Simulation summary

When SnPt2Se6 [P-3m1] (at 8 GPa) is calculated with MGGAC, the theoretical band-gap energy is 0.00 eV.
When Mg$_{2}$Cd$_{2}$S$_{3}$Te [R3m] is calculated with revTPSS (remark: doubtful: it includes the strain energy of another functional's geometry), the E$_{form}$ is -0.85 eV/atom.
When Ni$_{2}$AgSn$_{2}$ [P3m1] is calculated with DFT (r2SCAN), the (ρλ)_c is 21.49 10⁻¹⁶ Ω m².
We ran hybrid DFT (HSE06) on Na$_{3}$Sr$_{2}$CaAsSb$_{2}$ [Amm2] and found that its V/N is 29.4 Å³ per atom.
When TiPdAs [P$\bar{6}$2m] is calculated with DFT (PBEsol), the density of states N(E) averaged over approximately E$_{F}$ ± 0.2 eV is 0.918 states/eV per atom, the spin polarization near E$_{F}$ is 6.08 % and the largest local spin magnetic moment μ$_{spin}$ is 0.178 Bohr magnetons.
When Sr$_{3}$WO$_{6}$ [C2/m] is calculated with mTASK, the electron effective mass is 1.32 mₑ.
We ran HSE06+D3 on tetragonal CHN (P = 1.5 GPa) and found that its theoretical E$_{g}$ (direct) is 8.296 eV.
When CaMnF$_{6}$ [R$\bar{3}$] (uniaxially strained by -1.5% along [0001]) is calculated with hybrid DFT (HSE06), the V/N is 15.7 Å³ per atom.
We ran MACE-MPA-0 (machine-learned potential) on RbAlBr$_{3}$Cl$_{3}$ [P1] and found that its Debye temperature from elastic constants is 107.5 K.
When Hf2Ir2BiSb [P-4m2] is calculated with MACE-MPA-0 (machine-learned potential), the mixing energy relative to HfIrSb and HfIrBi in the F$\bar{4}$3m structure is 3.228 meV/atom.
We ran HSEsol on RbCrF6 [R-3] (-3.6% biaxial strain in the (0001) plane) and found that its V/N is 14.6 Å³ per atom.
When W3VN4 [Pm] is calculated with PET-MAD-S 1.6 (machine-learned potential), the E$_{form}$ is -0.46 eV/atom.
We ran DFT (r2SCAN) on In$_{3}$Ga$_{5}$P$_{2}$As$_{6}$ [R3m] (ε$_{biax}$ = +1.6% in the (0001) plane) and found that its V/N is 24.8 Å³ per atom.
We ran DD-RSH-CAM on HRhS$_{2}$ [Pmn2$_{1}$] (ε$_{biax}$ = -2% in the (010) plane) (remark: doubtful: the k-points may have missed a band edge, or a crossing of bands) and found that its theoretical band-gap energy is 1.63 eV.
When HfV$_{4}$ [C2/m] is calculated with DFT (PBEsol) (remark: without LO-TO splitting), the maximum zone-center phonon frequency (no LO-TO splitting) is 243 cm⁻¹.
We ran DFT (PBEsol) on GaAl$_{2}$BP$_{4}$ [R3m] (ε$_{biax}$ = -1.2% in the (0001) plane) (remark: doubtful) and found that its static dielectric constant κ is 11.3.
We ran SevenNet-0 (machine-learned potential) on RhZnAl4 [I41/amd] and found that its E$_{form}$ is -0.43 eV/atom.
When HgGa4Sb4Te [R3m] is calculated with hybrid DFT (HSE06), the V/N is 30.1 Å³ per atom.
When ZrPt$_{2}$SSe$_{5}$ [P3m1] is calculated with DFT (r2SCAN) (remark: doubtful: it includes the strain energy of another functional's geometry), the E$_{form}$ is -0.81 eV/atom.
When MgYAu$_{2}$Zn$_{2}$ [P$\bar{3}$m1] is calculated with DFT (PBEsol) (remark: without LO-TO splitting), the maximum zone-center phonon frequency (no LO-TO splitting) is 250 cm⁻¹.
When As$_{4}$Te$_{3}$ [R$\bar{3}$m] (P = 1.5 GPa) is calculated with DFT (LDA) (remark: without LO-TO splitting), the maximum zone-center phonon frequency (no LO-TO splitting) is 221 cm⁻¹.
We ran r²SCAN+D3(BJ) on Au2P2TeSe3 [P1] and found that its E$_{form}$ is -0.03 eV/atom.
When HfPtS$_{3}$Te [P3m1] is calculated with hybrid DFT (HSE06), the density of states N(E) averaged over approximately E$_{F}$ ± 0.2 eV is 0.130 states/eV per atom.
When NOBrF$_{4}$ [I4cm] (P = 3 GPa) is calculated with r²SCAN+D3(BJ) (remark: without LO-TO splitting), the maximum zone-center phonon frequency (no LO-TO splitting) is 2307 cm⁻¹.